First-principles data

Task: estimate the GGA-PBEsol result for Bi substituting for Ta in Hf3TaMn4 (P4/mmm) (1 in 4).
Answer: electron spin polarization in an energy window around E_F -44.83 % and maximum local spin moment 0.773 μ_B

Task: estimate the r²SCAN result for a Fe_Pt center (site 2 of 5) in CrPt12Pd3 (P4/mmm, #123) (x_Fe = 4.17%).
Answer: electron spin polarization in an energy window around E_F 7.22 %, net magnetic moment of the simulation cell (spin only) 13.86 μ_B and maximum local spin moment 3.608 μ_B

Task: estimate the r²SCAN result for a (0001) film of EuHg3 (about 8 Å thick, with Cd for the outermost Eu).
Answer: electron spin polarization in an energy window around E_F 21.80 % and maximum local spin moment 7.115 μ_B

Q: What does r²SCAN give for the Mn2ZnGa (110) surface (Fm-3m, #225) (8.3 Å slab) (remark: doubtful)?
A: The electron spin polarization in an energy window around E_F is -30.64 %.

Q: What does GGA-PBEsol give for vanadium substituting for Ge in copper germanium telluride (Cm, #8) (1/5 substitution)?
A: The electron spin polarization in an energy window around E_F is 8.86 %, the net magnetic moment of the simulation cell (spin only) is 1.525 μ_B and the maximum local spin moment is 1.591 μ_B.

Task: estimate the HSE12s result for a Mn_Ti center in TiZnIn2 (P4/mmm, #123) (x_Mn = 12.5%).
Answer: electron spin polarization in an energy window around E_F 1.61 % and maximum local spin moment 4.432 μ_B

Q: What does r²SCAN give for the (110) surface of HfMnIrRh (F-43m) (6.6 Å film) (remark: doubtful)?
A: The electron spin polarization in an energy window around E_F is 6.60 %.

Task: estimate the HSE result for Fe substituting for Sn in Sc2TiSnN (P4/mmm) (12.5% Fe).
Answer: electron spin polarization in an energy window around E_F -3.41 % and maximum local spin moment 3.097 μ_B

Q: What does LDA+U give for InCoF6 (R-3, #148) (remark: doubtful: the cell's symmetry or starting geometry may have kept it from a lower structure)?
A: The electron spin polarization in an energy window around E_F is -99.83 %.

Task: estimate the r²SCAN result for a Br_S center (next to 1 Cu and 3 Ti) in Cu2CoTi3S8 (R-3m, #166) (1/16 substitution) (remark: doubtful).
Answer: electron spin polarization in an energy window around E_F -17.88 % and net magnetic moment of the simulation cell (spin only) 1.43 μ_B

Task: estimate the r²SCAN result for a Mg_V center (site 1 of 3) in TiV3O6 (R3m, #160) (1/9 substitution) (remark: doubtful).
Answer: electron spin polarization in an energy window around E_F -0.76 %, net magnetic moment of the simulation cell (spin only) 4.173 μ_B and maximum local spin moment 1.435 μ_B

Task: estimate the r2SCAN+rVV10 result for a Br_S center in Ni5GeS2 (I4/mmm, #139) (1/8 substitution).
Answer: electron spin polarization in an energy window around E_F -1.92 % and maximum local spin moment 0.408 μ_B

Task: estimate the r2SCAN+rVV10 result for a Co_Pd center in PtPd3In4 (R3, #146) (1/12 substitution).
Answer: electron spin polarization in an energy window around E_F -9.61 %, net magnetic moment of the simulation cell (spin only) 1.823 μ_B and maximum local spin moment 1.804 μ_B

Task: estimate the r2SCAN+rVV10 result for a Fe_Co center (3-fold site) in CoAg (P-3m1, #164) (x_Fe = 6.25%) (remark: doubtful: differences from other cells or methods may come from unequal k-meshes, smearings or other settings).
Answer: electron spin polarization in an energy window around E_F -52.20 % and net magnetic moment of the simulation cell (spin only) 31.33 μ_B

Q: What does HSE give for the FeNi6 (10-11) surface (R-3, #148) (4.1 Å slab) (remark: doubtful)?
A: The electron spin polarization in an energy window around E_F is -1.08 %.

Q: What does r²SCAN give for a neutral V_Y center in BaYCo4P4 (P4/mmm, #123) (40-atom host supercell)?
A: The electron spin polarization in an energy window around E_F is 20.52 %, the net magnetic moment of the simulation cell (spin only) is 8.346 μ_B and the maximum local spin moment is 0.654 μ_B.

Task: estimate the GGA-PBEsol result for the MgPrGa (10-10) surface (P-62m, #189) (6.4 Å slab) (remark: doubtful).
Answer: electron spin polarization in an energy window around E_F 82.66 %

Q: What does HSE give for Al substituting for Ge (next to 6 Fe and 3 Ta) in TaFeGe (P-62m) (11.1% Al)?
A: The electron spin polarization in an energy window around E_F is 12.31 % and the maximum local spin moment is 2.636 μ_B.

Task: estimate the EV93 result for CeRh2Ge2 (I4/mmm, #139) (remark: doubtful).
Answer: electron spin polarization in an energy window around E_F 47.29 % and maximum local spin moment 0.681 μ_B
In experiments on it, the ordered moment is 2.15 μB (for Ce).

Q: What does r²SCAN give for a Fe_Pt center in Pt2Sn3 (P63/mmc, #194) (x_Fe = 8.33%)?
A: The electron spin polarization in an energy window around E_F is -5.88 %, the net magnetic moment of the simulation cell (spin only) is 2.164 μ_B and the maximum local spin moment is 2.604 μ_B.

Task: estimate the HSE result for the (10-10) surface of Nb2Cu3Al (P63/mmc) (12.8 Å film) (remark: doubtful).
Answer: electron spin polarization in an energy window around E_F -26.95 %

Task: estimate the r²SCAN result for a neutral Ir_Cr center in CrFeIr2 (Pmm2, #25) (32-atom host supercell) (remark: doubtful).
Answer: electron spin polarization in an energy window around E_F -2.79 %, net magnetic moment of the simulation cell (spin only) 10.05 μ_B and maximum local spin moment 2.764 μ_B

Q: What does HSE give for the (001) surface of RhNi4Cu4 (I4/mmm) (7.0 Å film) (remark: doubtful)?
A: The electron spin polarization in an energy window around E_F is 13.77 %.

Task: estimate the r²SCAN result for a Sc_Hf center (site 2 of 2) in Hf2ZrVN4 (R3m, #160) (1/8 substitution).
Answer: electron spin polarization in an energy window around E_F 22.94 % and maximum local spin moment 1.714 μ_B

Q: What does HSE12s give for Co3Ni5Cu2 (P3m1, #156) (remark: doubtful: the cells may be in different spin or electronic states, so their differences needn't come from the stated change)?
A: The electron spin polarization in an energy window around E_F is -31.76 %.

Task: estimate the GGA-PBEsol result for the (0001) surface of MnPt3 (P63/mmc) (4.5 Å film) (remark: doubtful).
Answer: electron spin polarization in an energy window around E_F 3.46 %

Task: estimate the r²SCAN result for the Fe5Co4Pd (101) surface (P4/m, #83) (10.4 Å slab) (remark: doubtful).
Answer: electron spin polarization in an energy window around E_F -52.38 %

Task: estimate the HISS result for a (001) film of FeRh2Al8 (about 11 Å thick (on the ordered crystal's own axes), with In for the outermost Al) (remark: doubtful).
Answer: electron spin polarization in an energy window around E_F 11.83 % and maximum local spin moment 2.238 μ_B

Q: What does GGA-PBEsol give for the (100) surface of CoPt8 (I4/mmm) (4.1 Å film) (remark: doubtful)?
A: The electron spin polarization in an energy window around E_F is -44.82 %.

Q: What does GGA-PBEsol give for a C_B center in neptunium dodecaboride (Fm-3m, #225) (x_C = 2.08%)?
A: The electron spin polarization in an energy window around E_F is 44.78 %.

Task: estimate the GGA-PBEsol result for TaRu2Fe (Fm-3m).
Answer: electron spin polarization in an energy window around E_F -21.91 % and maximum local spin moment 3.200 μ_B

Q: What does GGA-PBEsol give for C15 LaCo2 (Fd-3m, #227) (remark: doubtful: two programs disagree under PBEsol)?
A: The electron spin polarization in an energy window around E_F is -15.80 %.